Compound & Method & Remark & Harmonic free energy of adsorption at 10 Pa (200 °C) [eV] & Harmonic free energy of adsorption at 10 Pa (300 °C) [eV] & Harmonic free energy of adsorption at 10 Pa (400 °C) [eV] \\
\hline
Al(CH3)2I adsorbed on Mo(321) & optB88-vdW//rev-vdW-DF2 & the same calculation in rev-vdW-DF2 missed its lab check on binding energies; some starts fell apart, so it may be short-lived & -1.58 & -1.28 & -0.99 \\